SrLi2SiTe4 (I-42m) / r2SCAN / bulk modulus 29 GPa
VMgO3 (Cmcm) / Boltzmann equation in r2SCAN+U (remark: without scattering by spins) / ratio of the best direction's lattice thermal conductivity to the worst's at 300 K by the Boltzmann equation in r2SCAN+U 1.31 / lattice thermal conductivity in its worst direction at 300 K by the Boltzmann equation in r2SCAN+U 10.37 W/(m K) / mean lattice thermal conductivity at 300 K by the Boltzmann equation in r2SCAN+U 12.31 W/(m K) / mean lattice thermal conductivity in r2SCAN+U at 300 K in grains of 50 nm 6.3 W/(m K)
Ba2VCl6 (P21/c) / Boltzmann equation in the hybrid HSE06 (remark: without scattering by spins) / ratio of the best direction's lattice thermal conductivity to the worst's at 300 K by the Boltzmann equation in HSE06 1.33 / lattice thermal conductivity in its worst direction at 300 K by the Boltzmann equation in HSE06 0.65 W/(m K) / mean lattice thermal conductivity in HSE06 at 300 K 0.79 W/(m K)
perovskite GaDyO3 / DD-RSH-CAM (remark: 4f levels left out) / theoretical excess of the least direct gap over the band gap by DD-RSH-CAM 0.00 eV
AcOF (F-43m) / r2SCAN / density 8.25 g/cm³ / energy above competing phases 39 meV/atom / cohesive energy 6.51 eV/atom [observed: AcOF (CaF2 type, Fm-3m): density = 8.28 g/cm³ (X-ray density from lattice constants, X-ray diffraction)]
Cu4Y5La (105) surface (P4/mmm) / r2SCAN / work function 3.4 eV
InTcTi2 (P4/mmm) / r2SCAN / product of λ and the phonons' mean square energy in r2SCAN, with any correction for spin-orbit coupling 124 meV² / logarithmic mean energy of the phonons that couple in r2SCAN, with any correction for spin-orbit coupling 21.9 meV
Mg2VN3 (Cmc21), temperature: 300, mass of: V, mass: 74.9 / Boltzmann equation in the hybrid HSE06, with V's mass set to 74.9 / mean lattice thermal conductivity at 300 K by the Boltzmann equation in HSE06, with one element's mass changed 33.12 W/(m K) / lattice thermal conductivity in its best direction at 300 K by the Boltzmann equation in HSE06, with one element's mass changed 35.41 W/(m K) / lattice thermal conductivity in its worst direction at 300 K by the Boltzmann equation in HSE06, with one element's mass changed 30.05 W/(m K) / ratio of the best direction's lattice thermal conductivity to the worst's at 300 K by the Boltzmann equation in HSE06, with one element's mass changed 1.18 / mean lattice thermal conductivity with one isotope of each element at 300 K by the Boltzmann equation in HSE06, with one element's mass changed 33.87 W/(m K) / mean width of the phonons, as a share of their frequency, at 300 K by the Boltzmann equation in HSE06, with one element's mass changed 0.82 %
InCuTi (P6_3/mmc) / r2SCAN / largest atomic moment 0.74 μB / magnetisation 0.00 T / size of the spin polarisation at Fermi level 0.00 % / lead of parallel spins over the best other order -15 meV per magnetic atom
HgAg2SiS4 (I-42m) / r2SCAN+rVV10 / shear modulus 15 GPa / Young's modulus 42 GPa
Sn4Au4Sr3 (Immm) / r2SCAN / bulk modulus 58 GPa
Cd5Ag6Sr3 (Immm) / r2SCAN / volume 24 Å³ per atom
CaSe3O8 (C2/c) / Boltzmann equation in r2SCAN+rVV10 / mean width of the phonons, as a share of their frequency, at 300 K by the Boltzmann equation in r2SCAN 2.28 %
calcium-ferrite-type Co2CaO4 / HSE06 / lattice thermal conductivity in its best direction at 300 K by the Boltzmann equation in HSE06 52.12 W/(m K)
Mn2SrF6 (P-31m) / r2SCAN+U / shear modulus 23 GPa / Young's modulus 62 GPa
HgCd4S5 (I-4m2) / HSE06 / theoretical band gap 1.7 eV
ordered Ge0.125Si0.875 (211) surface (P-43m) / r2SCAN / surface energy 1.5 J/m²
GaMg2CuSe4 (I-4), temperature: 300 / Boltzmann equation in r2SCAN / mean lattice thermal conductivity at 300 K by the Boltzmann equation in r2SCAN 6.50 W/(m K) / lattice thermal conductivity in its worst direction at 300 K by the Boltzmann equation in r2SCAN 6.30 W/(m K) / ratio of the best direction's lattice thermal conductivity to the worst's at 300 K by the Boltzmann equation in r2SCAN 1.05 / mean width of the phonons, as a share of their frequency, at 300 K by the Boltzmann equation in r2SCAN 1.36 % / share of the lattice thermal conductivity that is tunnelling between modes at 300 K by the Boltzmann equation in r2SCAN 1.53 %
Fe8Mn (01-12) surface (R-3) / r2SCAN / work function 4.2 eV
Sc4TeS2 (023) surface (Cmcm) / r2SCAN+rVV10 / surface energy 1.1 J/m²
VNbO4 (C2/m) / r2SCAN+U, with HSE06's ε∞ / highest vibration at Γ, with the longitudinal shift 964 cm⁻¹ / largest principal refractive index 2.19
Cd5HgO6 (C2/m) / r2SCAN (remark: with spin-orbit coupling) / energy above competing phases 46 meV/atom
VIrO5 (Pnma), double counting: following, kelvin: 600, wavelength: 365 / r2SCAN+DMFT at 600 K with no U on the anions, paramagnetic, from the conductivity under 0.5 eV / plasma energy of the conductivity under 0.5 eV by DMFT 2.65 eV
Cu3Ni2Ba (P6/mmm) / r2SCAN / energy of formation 0.1 eV per atom
SnTb2S5 (Pbam) / HSE06 (remark: without spin-orbit coupling) / complexity factor of the electrons in HSE06 1.1 / electron mass in HSE06, in the lightest direction 0.19 mₑ / electron mass in HSE06, in the heaviest direction 0.57 mₑ / least vertical distance from the electrons' band to the next, near its edge, in HSE06 1.13 eV / assured complexity factor of the electrons in HSE06 1.1 / assured density-of-states mass of the electrons in HSE06 0.27 mₑ
PdCo3O6 (P2/m), gap: own, wavelength: 365, period: 100, width: 30, height: 150 / Meep, on r2SCAN / wire-grid extinction ratio at 365 nm 19.6 dB / wire-grid transmittance at 365 nm 67 %
V3SCl7 (P3m1) / r2SCAN+rVV10 / shear modulus 16 GPa / Young's modulus 40 GPa
ThK2S3 (C2/m) / r2SCAN's bands fitted to HSE06's (with spin-orbit coupling) / band gap of the bands used, in HSE06 with spin-orbit coupling 3.92 eV
dolomite-type MgSnB2O6 / HSE06+D3 / theoretical band gap 6.1 eV
BiAl8P7 (F-43m) / r2SCAN / density 3.06 g/cm³ / energy above competing phases 63 meV/atom / cohesive energy 4.01 eV/atom
Co2B (I4/mcm), species: O2 / r2SCAN / energy given off on taking up O2 7.71 eV per molecule / mass that the first step takes up as O2 18.7 %
Y4Pd3Ga16 (P4/mmm), (101) surface / r2SCAN / work function 4.1 eV